- SiO2(101) (α-cristobalite, 4.9 single silanols/nm²), band of the Si-O stretch of OH bonded to Si (the higher in wavenumber of 2 such; one mode per cell) at the reacting site after the step O-Ru(C5H5)(CO)2* + H2O → O-Ru(OH)(CO)2* + CpH (earlier: RuCpEt(CO)2 binds at O-H and loses Et as C2H6), cell area 1.6 nm²: r²SCAN+rVV10 (remark: the product may have lower forms) mean bond length ⟨r⟩ of the stretching bonds 1.612 angstrom, bond-parallel Cartesian force constant k∥ between the two bonded atoms 27.8 eV/Å²